Simulation summary

Q: What does PBEsol on HSE06 geometries give for a nearest-neighbor Vac(Si)–Ge(Si) pair in beta-silicon nitride (space group P63/m, hexagonal) (charge -1, spin 1/2, about C1 symmetry, nucleus: Ge with 4 N at 1.80 to 1.87 Å, part of the defect, 3.73 Å from the atom with the most spin) (remark: the isotropic part lacks core polarization)?
A: The isotropic ⁷³Ge hyperfine constant is 0.01 MHz and the anisotropic ⁷³Ge hyperfine coupling constant b (A∥ = a + 2b) is -0.04 MHz.

Q: What does r2SCAN on HSE06 geometries give for a vacancy of Ge in zinc-blende SiGe (space group F-43m) (an ordered alloy, charge -1, spin 1/2, about Cs symmetry, nucleus: Ge with 4 Si at 2.40 to 2.46 Å, 2.46 Å from the atom with the most spin) (remark: a lower, rearranged state exists; the state is in doubt; the ground state is unsure; the isotropic part lacks core polarization)?
A: The isotropic ⁷³Ge hyperfine constant is -20.5 MHz and the anisotropic ⁷³Ge hyperfine coupling constant b (A∥ = a + 2b) is -2.60 MHz.

Task: estimate the PBEsol on HSE06 geometries result for a nearest-neighbor Vac(Ge)–Vac(Ge) pair in germanium-I (at the measured lattice, charge -1, spin 1/2, about Cs symmetry, nucleus: Ge with 4 Ge at 2.45 to 2.50 Å, 4.48 Å from the atom with the most spin, mean of 2 alike) (remark: this charge is never the stable one; another electronic state than HSE06's; may be spin-contaminated; the isotropic part lacks core polarization).
Answer: isotropic ⁷³Ge hyperfine constant -3.49 MHz and anisotropic ⁷³Ge hyperfine coupling constant b (A∥ = a + 2b) -0.57 MHz

Task: estimate the DD-PBE0 on HSE06 geometries result for a nearest-neighbor Co(i)–Ge(Si) pair in diamond cubic silicon (charge +1, spin 1, about C2v symmetry, nucleus: Ge with 4 Si at 2.39 to 2.43 Å and 1 Co at 2.77 Å, part of the defect, 2.77 Å from the atom with the most spin) (remark: the isotropic part lacks core polarization).
Answer: isotropic ⁷³Ge hyperfine constant -3.82 MHz and anisotropic ⁷³Ge hyperfine coupling constant b (A∥ = a + 2b) 0.34 MHz

Task: estimate the DD-PBE0 on HSE06 geometries result for Ge on Zr's site in monoclinic ZrO2 (space group P21/c) (charge +1, spin 1/2, about C1 symmetry, nucleus: Ge with 6 O at 1.85 to 2.18 Å, part of the defect, 2.88 Å from the atom with the most spin) (remark: the isotropic part lacks core polarization).
Answer: isotropic ⁷³Ge hyperfine constant -0.43 MHz and anisotropic ⁷³Ge hyperfine coupling constant b (A∥ = a + 2b) -0.09 MHz

Task: estimate the PBEsol on HSE06 geometries result for a nearest-neighbor Vac(O)–Vac(O) pair in alpha-quartz germanium dioxide (charge +1, spin 1/2, about C1 symmetry, nucleus: Ge with 3 O at 1.76 to 1.77 Å and 1 Ge at 2.56 Å, 2.56 Å from the atom with the most spin) (remark: this charge is never the stable one; the isotropic part lacks core polarization).
Answer: isotropic ⁷³Ge hyperfine constant -254 MHz and anisotropic ⁷³Ge hyperfine coupling constant b (A∥ = a + 2b) -7.34 MHz

Task: estimate the HSE06 result for Ge(Hf) in hafnon (hafnium silicate) (charge -1, spin 1/2, about C2v symmetry, nucleus: Ge with 6 O at 2.07 to 2.20 Å, part of the defect and with the most spin) (remark: this charge is never the stable one; the isotropic part lacks core polarization).
Answer: isotropic ⁷³Ge hyperfine constant -1632 MHz and anisotropic ⁷³Ge hyperfine coupling constant b (A∥ = a + 2b) -3.71 MHz

Q: What does PBEsol on HSE06 geometries give for a nearest-neighbor Vac(Al)–Ge(Al) pair in sapphire (alumina) (charge +1, spin 3/2, about C3 symmetry, nucleus: Ge with 6 O at 1.86 to 1.94 Å, part of the defect, 3.82 Å from the atom with the most spin) (remark: a state with opposed spins is lower; the ground state is unsure; the isotropic part lacks core polarization)?
A: The isotropic ⁷³Ge hyperfine constant is 1.00 MHz and the anisotropic ⁷³Ge hyperfine coupling constant b (A∥ = a + 2b) is -0.03 MHz.